Compound	Symmetry	Method	Bulk modulus B [GPa]
Y<sub>2</sub>MgCo<sub>2</sub> intermetallic	Immm, no. 71	DFT (r2SCAN)	64
magnesium cobalt silicide Mg<sub>2</sub>Co<sub>3</sub>Si	R-3m, no. 166	DFT (r2SCAN)	129